DFT results

According to HSE06 on r²SCAN geometries, an O atom (bonded to 3 In and 1 Ga at 1.87 to 2.27 Å) in amorphous In-Ga-Zn-O (In:Ga:Zn = 3:2:1) (no defects, quench #1) (remark: such values missed their lab check; a learned potential made the glass; the sign means little, as η is near 1) has a ¹⁷O quadrupole coupling C_Q (eQV_zz/h) of -3.46 MHz.

At the rev-vdW-DF2 level, the band of the Al-O stretch of OH bonded to two Al (mixed with the motion of the slab's own bonds; 3 modes per cell) at the reacting site after the step O-H* + HfCl4 → O-HfCl3* + HCl on hydroxyl-covered (0001) face of alpha-Al₂O₃ with 15.3 bridged OH groups/nm² (in-plane cell area of 1.4 nm²) (remark: such values missed their lab check in r2SCAN+rVV10; the product may have lower forms; less sure, as it couples to atoms that were held) shows an intensity-weighted band center in the harmonic approximation of 683 cm-1.

At the LAK on r²SCAN geometries level, an O atom (bonded to 1 Ga and 3 Zn; 3.92 Å from the defect) at an O vacancy holding two H (charge +2; as one H on metal and a hydroxyl; the missing O was bonded to 1 Ga and 3 Zn; nearest metals Ga at 1.9 Å, Zn at 1.9 Å, Zn at 2.1 Å, Zn at 2.8 Å and Zn at 3.3 Å) in amorphous Ga-Zn-O with Ga:Zn = 1:2 (remark: such values missed their lab check; a learned potential made the glass) shows a ¹⁷O quadrupole coupling C_Q (eQV_zz/h) of 2.73 MHz.

According to HSE06-D3(BJ)//r²SCAN+rVV10, the reaction [C5H13O2Si]* + Mo(cht)(CO)3 → [C5H13O2Si]Mo(cht)(CO)2* + CO (Mo(cht)(CO)3 = tricarbonyl(cycloheptatriene)molybdenum) at a full inhibitor layer of trimethoxy(propyl)silane (bound by Si(nPr)(OMe)3 + H* → SiC5H13O2* + CH4O; 2.8 per nm²), less one molecule per cell, on amorphous SiO2 with 4.1 OH per nm² (1.45 nm² cell) (remark: not checked against measurements; one patch of a glass that a learned potential made; the slab has a lower form) has an energy of the adsorbed products relative to the separated reactants of 0.68 eV and an E(separated products) − E(separated reactants) of 0.82 eV.

At the DD-PBE0 on HSE06 geometries level, the germanium vacancy in zincblende Si₀.₅Ge₀.₅ (an ordered alloy, charge -1, spin 1/2, about Cs symmetry, nucleus: Si with 4 Ge at 2.40 Å, 4.1 Å from the atom with the most spin, mean of 2 alike) (remark: a lower, rearranged state exists; the state is in doubt; the ground state is unsure) shows a ∫(ρ↑ − ρ↓) dV over the atom's Voronoi cell of 0.019 electrons.

At the rev-vdW-DF2 level, the RuH₂(PF₃)₂/Ru(0001) adsorption system (remark: a ligand is bound by another atom than usual) shows a maximum Ru–H bond distance in the adsorbate of 1.85 Å.

At the r²SCAN+SOC level, β-LiPb in Pm-3m (remark: not checked against measurements; the lattice has imaginary phonons at 295 K in one or more functionals) shows a total Fermi surface area, summed over both spins of 29.4 Å⁻², a ⟨vF⟩ of 12.9 ×10⁵ m/s and a density of states at the Fermi level of 0.339 states/(eV atom).

According to r²SCAN+rVV10, a 6-atom Sb cluster on bare GaN(10-10) (lowest flat-lying form) (remark: the flat form isn't level) has a shortest Sb-Sb bond length in the cluster of 2.81 Å, a d_min(N_surf) of 2.12 Å, a qB(cluster) of 1.16 e, a net Hirshfeld spin moment of the cluster of 0.0 μ_B and a cluster–substrate binding energy excluding the relaxation of the detached cluster (positive = bound) of 9.86 eV.

According to r²SCAN-D4//ωB97X-D3(BJ), dissociative ionization of gas-phase FeF(CO)₄ by electron impact to give Fe(CO)₄⁺ + F + 2e⁻ (remark: not checked against measurements; a ground state's spin is unsure) has a thermodynamic threshold (T = 0 K) of 11.50 eV.

At the DD-RSH-CAM level, carbon at the silicon position in FeSi-type RuSi shows a minimum C–Ru interatomic distance in charge state 0 of 2.10 Å and a Δr(C) from the lattice site, q = 0 of 0.27 Å.

According to HSE, arsenic at the gallium position in β-Ga₂O₃ (lowest formation energy configuration for each q) (remark: not checked against measurements) has a V_rel (q = 0) of 9.1 Å³, a slope of the defect formation energy versus biaxial strain in the (001) plane (tensile positive) for charge state 0 of -148 meV/% and a formation energy change per unit tensile strain under [100] uniaxial stress, defect charge 0 of -45 meV/%.

At the PBEsol on r²SCAN+rVV10 geometries level, an unsupported 4-cation-layer slab model of the rutile (P42/mnm) TiO₂ (110) surface (2×1 slab, coverage of 2 NH₃ per 38 Å² on each face) (remark: not checked against measurements; sensitive to the arrangement of H) shows an abs(E_vac(top face) − E_vac(bottom face)) of 0.00 eV.

According to harmonic transition-state theory on RPBE//rev-vdW-DF2, the reaction CH2CCHC(CH2)O* + O* → CH2C(O)CHCCH* + OH* on Mo(110) has a common logarithm of the rate constant of the back reaction in s⁻¹ per site, at 300 °C and unit coverages of 5.8.

At the r²SCAN level, the Mn-F pair (Mn on Al's site and F off-centre on a vacant Al site) in Al in Fm3̄m, no. 225 (separated by 4.40 Å, their lattice sites by 4.88 Å, 1 host atom adjacent to both, 3 Al around F, 108-site supercell) shows a relaxation volume change ΔV_rel on pairing of 1.0 Å³, a max. displacement of a matrix atom of 0.20 Å, a Bader charge on Mn of -0.34 e, a d_min(Mn-Al) of 2.69 Å, an off-centre shift of manganese relative to its lattice site of 0.06 Å and a Bader charge on F of -1.05 e.

At the r²SCAN level, an O atom (bonded to 1 In, 1 Ga and 2 Zn; to 1 In, 1 Ga and 1 Zn without the defect; 3.72 Å from the defect) at an O vacancy holding two H (charge 0; as two H on metals; the missing O was bonded to 2 In and 2 Zn; nearest metals Zn at 2.1 Å, Zn at 2.2 Å, In at 2.2 Å, In at 2.5 Å and Zn at 3.5 Å) in amorphous In-Ga-Zn-O (In:Ga:Zn = 1:1:2) (remark: such values missed their lab check; a learned potential made the glass) shows a ¹⁷O quadrupole coupling C_Q (eQV_zz/h) of 1.23 MHz and an EFG asymmetry parameter η of 0.74.

According to PBE0-D3(BJ)//ωB97X-D3(BJ), the gas-phase dissociation HfCl4(OMe2) → HfCl4 + Me2O (remark: not checked against measurements) has a bond dissociation energy (BDE) at 0 K of 0.69 eV.

At the optB88-vdW//rev-vdW-DF2 level, the O-loss step CH₃C(O)CHC(CH₂)O* → CH₃C(O)CHCCH₂* + O* on the ScSi(010) slab (Sc/Si-terminated, bulk cell edges c < a < b) (remark: the same calculation in rev-vdW-DF2 missed its lab check; the program warned about an electronic state) shows an Ea from the adsorbed reactant of 1.28 eV.

According to PBEsol ΔSCF on r²SCAN geometries, oxygen at the nitrogen position in zincblende BN (charge +1, atom: B with 3 N at 1.53 Å and 1 O at 1.65 Å, 1.6 Å from the defect) (remark: such values missed their lab check, which had only other elements) has a ΔEB(B 1s) relative to the perfect crystal of 1.63 eV.

According to transition-state theory on RPBE with r²SCAN+rVV10's prefactor, the Cu monomer on a monolayer of Ru strained pseudomorphically to Ir(111) (remark: not checked against measurements; the added element's arrangement is assumed) has an adatom hop rate per path along the easy diffusion direction at 25 °C of 3.1e+10 s⁻¹ and an adatom hop rate per path along the easy diffusion direction at 100 °C of 7.3e+10 s⁻¹.

According to r²SCAN+rVV10 on rev-vdW-DF2 geometries, an ordered monolayer of the amine C8H19N (R-NH2 → RNH2*, R = octyl) on bare monoclinic ZrO2(-111) (remark: this kind of calculation missed its lab check) has a packing density with the lower energy per molecule (2.25 vs. 4.51) of 2.25 molecules/nm².

At the ωB97X-D3(BJ) level, gaseous ScCl3(AsH3) (name: (arsine)trichloroscandium) shows a zero-point energy of 0.784 eV, a harmonic frequency of the softest vibrational mode of 32 cm-1 and a maximum harmonic vibrational wavenumber of 2363 cm-1.

At the PBE0-D3(BJ)/SMD//B3LYP-D4 level, Si–O bond cleavage in Si(OSiH₃)(OH)₂-OSiH₃ (a cluster model of SiO₂) by H₃PO₄ together with H₃O⁺ in aqueous solution (3 more waters included explicitly, 1 mol dm⁻³ etchant with its components already associated, proceeds associatively) (remark: this method missed its lab check) shows a Δ‡G at 25 °C (greatest increase from the reactants or any preceding local minimum) of 63.5 kJ mol⁻¹ and a per-bond log10 TST rate (rate in s⁻¹) for 1 M preassociated etchant at T = 25 °C of 1.7.

At the HISS + transition-state theory with a kT/h prefactor level, a regular zinc–oxygen bond near the interface of amorphous SiO₂ deposited on amorphous InGaZnO₄ (model 2) (0.1 Å into the amorphous SiO2 from interface 1, total charge 0, reaction: Zn-O + HF → Zn-F + H-O) (remark: one path at one site in one model; an end point may not be fully relaxed; may include a change elsewhere in the stack; not checked against measurements) shows a log10 kf (kf in s⁻¹, ZPE-corrected) at 125 °C of 5.5, a log10 kf (kf in s⁻¹, ZPE-corrected) at 400 °C of 8.7, a zero-point-corrected log10 of the reverse reaction rate in s⁻¹ at 125 °C of -0.2 and a zero-point-corrected log10 of the reverse reaction rate in s⁻¹ at 400 °C of 5.4.

According to PBEsol on rescaled r²SCAN geometries, H trapped at a vacancy of Ta in TaN in P-62m (the lowest of the inequivalent Ta sites) (remark: not checked against measurements) has a log10 of the vacancy-to-host-atom ratio at which half of the hydrogen is trapped at 100 °C of -17.7, a log10 of the vacancy-to-host-atom ratio at which half of the hydrogen is trapped at 400 °C of -10.2 and a log10 of the vacancy-to-host-atom ratio at which half of the hydrogen is trapped at 800 °C of -6.7.

According to ωB97X-D3(BJ), gaseous WOF4(OMe2)⁻ (doublet, anion of: (dimethyl ether)tetrafluorooxotungsten) has a Hirshfeld spin population per F atom of 0.05 and a Hirshfeld spin population on the dimethyl ether ligand of 0.00.

According to LAK + Boltzmann transport with a constant mean free path, intermetallic SrSn₃ in R3̄m, no. 166 (r2SCAN-relaxed structure) (remark: the same calculation in r2SCAN missed its lab check) has a normal Hall coefficient at 295 K (low field along a, negative for n-type conduction) of 8.62 ×10⁻¹⁰ m³/C, an ordinary weak-field Hall coefficient at 295 K with the field along the c axis (negative for electron-like carriers) of 5.08 ×10⁻¹⁰ m³/C and a direction-averaged ordinary low-field Hall coefficient RH at 295 K (negative for electrons) of 7.44 ×10⁻¹⁰ m³/C.

According to rev-vdW-DF2, the Sb_Ti defect 1.0 Å beneath the Si-terminated (111) surface of C54-TiSi₂ (off-site relaxation of Sb, indices for a cell with a < b < c) (remark: the clean surface is partly reconstructed) has a height of Sb relative to the top atomic plane of the clean surface of 1.07 Å, a distance of Sb from the ideal lattice position of 2.09 Å, a minimum Sb–Si interatomic distance of 2.62 Å, a Sb Bader charge of 0.05 e and a Δr_max (host atoms) of 0.33 Å.

According to ωB97M-V/SMD//B3LYP-D4, the intermediate in the aqueous cleavage of the Si-O bond of Si(OH)3-OGe(OH)3 (a cluster model of SiGe's oxide) by H3PO4 (3 further explicit waters, etchant at 1 mol/L, associative path; at this point: adduct) has a Si–O(leaving group) Wiberg bond index of 0.66, a partial charge on the central Si from IAO population analysis of 1.88 e and a net atomic charge of the leaving O from IAO population analysis of -0.97 e.

According to HSE, a Zr atom (bonded to 5 O at 1.96 to 2.19 Å; 0.7 Å into the amorphous SiO2 from the SiO2/ZrO2 interface nearest the channel's upper face) in a stack of ZrO₂/SiO₂ (IL)/Si(001) (remark: one small model of the interface) has a ground-state Zr partial charge from intrinsic atomic orbitals of 1.73 e.

According to ωB97X-D3(BJ), gaseous Rh(hfac)(C2H4)2 (name: bis(ethylene)(hexafluoroacetylacetonato)rhodium) has a r(Rh-O) (center to ligand) of 2.067 Å, a r(Rh-C) (center to ligand) of 2.109 Å, a C2H4-Rh-C2H4 angle of 97 degrees, a smallest C2H4-Rh-O angle of 87 degrees, a largest C2H4-Rh-O angle of 176 degrees and an O–Rh–O valence angle of 90 degrees.

At the transition-state theory on rev-vdW-DF2//r²SCAN+rVV10 level, the reaction [S]* + SiH2I2 → I* + [S]SiH2I* at a full inhibitor layer of butanethiol (bound by BuSH → C4H9* + S* + ½ H2; 2.7 per nm²) on clean W(110) (1.48 nm² slab cell, gas phase at 10 Pa) (remark: not checked against measurements; the product can fall back, so it assumes a further step that takes 1 s; with estimated vibrations) shows a log10(r_net / s⁻¹) per site at 250 °C, competing reactions neglected of -10.9, a log10(r_net / s⁻¹) per site at 400 °C, competing reactions neglected of -11.5 and a log10(r_net / s⁻¹) per site at 550 °C, competing reactions neglected of -11.8.

According to HSE06 on r²SCAN geometries, an H atom (neighbours In at 1.85 Å (which has 4 O); nearest O at 2.52 and 2.60 Å) at an O vacancy holding one H (charge +1; as H on metal; the missing O was bonded to 3 Ga; nearest metals Ga at 1.6 Å, Ga at 2.1 Å, Ga at 2.7 Å, Ga at 2.8 Å and In at 3.3 Å) in non-crystalline InGaZnO₄ formed by cooling at 3 kelvin per picosecond (remark: such values missed their lab check, which had only other elements; a learned potential made the glass; includes a lasting rearrangement of the glass) has a ²H quadrupole coupling constant C_Q of 0.037 MHz and an EFG asymmetry parameter η of 0.36.